Simulation summary

Task: estimate the AM05 result for Sr-site Ag in tetragonal HfSrO3 (on 1 of 6 sublattice sites) (remark: doubtful: the moment doesn't fit the electron count, so bands are partly filled on this k-mesh).
Answer: net spin moment of the cell 0.900 μB and largest spin moment on one atom 0.139 μB

Q: What does r2SCAN+rVV10 give for Zr-site Ir in ZrBaO3 (space group I4/mcm, tetragonal) (on 1 of 6 sublattice sites) (remark: doubtful: it includes the strain energy of another functional's geometry)?
A: The substitution energy is 8.90 eV.

Task: estimate the HSE06 result for Ni6PdCo5(010) (space group Cmmm, orthorhombic) (15.7 Å thick layer).
Answer: work function 4.43 eV

Q: What does PBEsol give for Au3PtLa (space group Imm2, orthorhombic)?
A: The density of states within about 0.4 eV of the Fermi level is 0.419 states/eV per atom, the shear modulus (Hill average) is 18.78 GPa, the Young's modulus (Hill average) is 53.70 GPa, the highest zone-centre vibration of the computed cell is 188.9 cm⁻¹, the Poisson's ratio (Hill average) is 0.429 and the longitudinal speed of sound in a polycrystal is 3.175 km/s.

Task: estimate the r2SCAN result for Hf2Zr3N4 (space group P-3m1).
Answer: density of states within about 0.2 eV of the Fermi level 0.428 states/eV per atom

Q: What does r2SCAN give for Ag-site Ga in chalcopyrite InAgS2 (space group I-42d, tetragonal) (on 1 of 8 sublattice sites)?
A: The lattice constant a is 5.965 Å, the lattice constant c is 11.28 Å, the mean distance from the doped site to its 4 nearest neighbours is 2.736 Å and the change in volume per atom is 1.834 %.

Q: What does PBEsol give for a neutral Y vacancy (14-fold site) in Y5Ga2Sn (space group Fmmm) (32-atom cell, from the pure elements) (remark: doubtful: it relaxed to a cell whose proportions differ from the given one's by over 8%)?
A: The defect formation energy is 1.64 eV.

Task: estimate the HSE06 result for Ta-site Sn in Al2ZnTa (space group P4/mmm, tetragonal) (on 1 of 8 sublattice sites).
Answer: density of states within about 0.4 eV of the Fermi level 0.318 states/eV per atom

Task: estimate the optB88-vdW result for a neutral In vacancy defect (4-fold site) in ordered SrAg2In1.5Al0.5 (space group P-4m2, tetragonal) (30-site supercell, all Δμ = 0 relative to the elemental phases) (remark: doubtful: it includes the strain energy of another functional's geometry).
Answer: defect formation energy 0.60 eV

Q: What does r2SCAN give for Rb2HOCl (space group P21/m, monoclinic)?
A: The calculated band gap is 4.20 eV.

Q: What does r2SCAN+SOC give for A15 W?
A: The density of states within about 0.4 eV of the Fermi level is 0.360 states/eV per atom.

Task: estimate the HSE06 result for Lu substituting for Sr in SrSiO3 (space group Pm-3m) (1 in 8) (remark: doubtful: the moment doesn't fit the electron count, so bands are partly filled on this k-mesh).
Answer: calculated widest gap near the Fermi level 4.264 eV, calculated gap between filled and empty levels 0.000 eV, net spin moment of the cell 0.750 μB and largest spin moment on one atom 0.059 μB

Q: What does PBEsol give for InSn5Ge6Si4 (space group P1) (close pair)?
A: The calculated gap between filled and empty levels is 0.000 eV.

Q: What does r2SCAN give for a neutral Ni vacancy defect in Ni3IrSc2 (space group R-3m, rhombohedral) (24-site supercell, all Δμ = 0 relative to the elemental phases)?
A: The defect formation energy is 2.04 eV.

Q: What does r2SCAN give for Se-site S in Zn2OSe (space group I-42d, tetragonal) (on 1 of 8 sublattice sites)?
A: The substitution energy is -0.37 eV.

Q: What does HSE06 give for Pt4ScCa2Si3 (space group C222, orthorhombic)?
A: The density of states within about 0.4 eV of the Fermi level is 0.420 states/eV per atom.